Calculated properties

Task: estimate the DFT-r2SCAN result for ScRh4PdGa2 (P4/mmm).
Answer: Curie temperature 151 K, mean field temperature 189 K, Curie Weiss temperature 186 K and magnon bandwidth 568 meV

Task: estimate the r2SCAN+rVV10 result for CdAl2I8 (C2/m).
Answer: nearest neighbours (Al–I) 2.50 Å and nearest neighbours (Cd–I) 2.97 Å

Task: estimate the DFT-r2SCAN result for Fe5As (C2/m).
Answer: mean Bader basin volume (Fe) 11.5 Å³ and mean Bader basin volume (As) 16.3 Å³

Task: estimate the r2SCAN+rVV10 result for YBr4 (C2/m).
Answer: hole mass (along [10−1]) 7.5 m_e, hole mass (at 13° from [101]) 21 m_e and hole mass (along b) 43 m_e